Simulation summary

Cu (Fm-3m), In-Rh pair (In on Cu's site and Rh on Cu's site), 108-site supercell, 3.55 Å apart, on lattice sites 3.57 Å apart, sharing 4 host neighbours by r²SCAN (remark: this method missed its lab check on indium's pairs in Cu and Ag) => binding energy of the complex (positive if association is favoured) 0.048 eV